Simulation summary

Interstitial Cu in Li3Zn4NbSe4S4 (space group P-4) was studied in r2SCAN, where its change of the cell's net moment with one Cu atom added equals 1 μB. Within r2SCAN+rVV10, a copper interstitial defect (Cuᵢ) in Hf3 Li1 Sc1 Se4 Te4 (space group P3m1, #156) is found to have a change of the cell's net moment with one Cu atom added of 0.00 μB. Within r2SCAN+rVV10, a copper interstitial defect (Cuᵢ) in In1 Mg2 Sc7 Se2 Te14 Ti1 (space group R3m, #160) is found to have a change of the cell's net moment with one Cu atom added of 1 μB. Within r2SCAN+rVV10, a copper interstitial defect (Cuᵢ) in Hg5 Li10 Pb1 Sn4 Te20 (space group I222, #23) is found to have a change of the cell's net moment with one Cu atom added of 0.00 μB.